Simulation summary

| Formula | Symmetry | Functional | Result |
|---|---|---|---|
| MnRbS3Sc | Cmcm | r2SCAN shifted to the HSE06 gap | refractive index along the a axis at 589 nm 2.50; refractive index n along [010] at λ = 589 nm 2.19; index of refraction for c-polarized light (589 nm) 2.55 |
| Nd3IrO7 | Pm | r2SCAN shifted to the HSE06 gap | refractive index n along [010] at λ = 589 nm 2.49; refractive index at 589 nm at 5° to the c axis 2.40; refractive index n for 589 nm light polarised nearly normal to the b–c plane 2.61 |
| BiCuP2Se6 | P-31c | r2SCAN+rVV10 shifted to the HSE06 gap | refractive index perpendicular to the c axis at 589 nm 4.32; index of refraction for c-polarized light (589 nm) 3.38 |
| C26H26F6N8O6Si | P-1 | r2SCAN+rVV10 shifted to the HSE06 gap | index of refraction at 25° to the b-axis for a wavelength of 589 nm 1.64; n (λ = 589 nm, E at 51° to a) 1.76; refractive index at 589 nm at 29° to the c axis 2.23 |
| O8Pd3Zn2 | C2/m | r2SCAN shifted to the HSE06 gap | n (λ = 589 nm, E at 3° to a) 2.78; refractive index n along [010] at λ = 589 nm 2.93; index of refraction at 589 nm almost perpendicular to the ab-plane 3.06 |
| F8In2SrTi | P2/m | r2SCAN+U+rVV10 shifted to the HSE06 gap | refractive index at 589 nm at 34° to the c axis 1.89; refractive index n along [010] at λ = 589 nm 2.17; n (λ = 589 nm, E at 38° to a) 2.20 |
| rruffite (Ca2Cu(AsO4)2·2H2O) | - | r2SCAN shifted to the HSE06 gap | n (λ = 589 nm, E at 32° to a) 1.67; refractive index n along [010] at λ = 589 nm 1.69; refractive index at 589 nm at 52° to the c axis 1.71 |
| CaMg2(SO4)3 | P63/m | r2SCAN shifted to the HSE06 gap | refractive index perpendicular to the c axis at 589 nm 1.58; index of refraction for c-polarized light (589 nm) 1.60 |
| Tl3Hg2Cl7 | I4/mmm | r2SCAN+rVV10 shifted to the HSE06 gap | refractive index perpendicular to the c axis at 589 nm 2.17; index of refraction for c-polarized light (589 nm) 2.30 |
| NaLi3Ti2O6 | C2/m | r2SCAN shifted to the HSE06 gap | index of refraction at 589 nm almost perpendicular to the ab-plane 1.98; refractive index n along [010] at λ = 589 nm 2.11; n (λ = 589 nm, E at 6° to a) 2.13 |
| C2K2Pt | P-3m1 | r2SCAN shifted to the HSE06 gap + spin-orbit coupling | refractive index perpendicular to the c axis at 589 nm 2.06; index of refraction for c-polarized light (589 nm) 4.38 |
| O8Rb3Te2Tl | P-3m1 | r2SCAN shifted to the HSE06 gap | refractive index perpendicular to the c axis at 589 nm 1.84; index of refraction for c-polarized light (589 nm) 1.90 |